First-principles data

- Y2CoPt3Si4 (P-4m2): DFT-PBEsol lowest ω_opt(Γ) (< 0 if imaginary) 74.98 cm-1
- In3Al2N4Sb (R3m): DFT (LDA) electronic density of states near the Fermi level (within about 0.2 eV) 0.164 states/eV per atom
- ordered In0.875Ga0.125Se0.5S0.5 (P3m1), +3% biaxial strain in the (0001) plane: PET-MAD-S 1.6+D3(BJ) (machine-learned potential) E_strain 13.27 meV/atom, mean in-plane stress σ_∥ (positive = tensile) 2.461 GPa
- Si3GeC2 (Cmc21): DFT (r2SCAN) m_h* (harmonic average over directions) 0.553 m_e
- Ga2AlN2Sb (P63mc), at 1.5 GPa: DFT (LDA) (remark: doubtful) electronic density of states near the Fermi level (within about 0.4 eV) 0.197 states/eV per atom
- NaCaTlGe (F-43m): rev-vdW-DF2 polycrystalline longitudinal sound velocity 3.367 km/s, aggregate shear-wave velocity V_S 1.986 km/s, Debye temperature (elastic) 224.1 K
- Ba3SrAu2O (Cmmm): DFT-PBEsol V/N 31.2 Å^3/atom
- Ca2ZnAsSb (Cmc21): N12-SX calculated energy gap 0.87 eV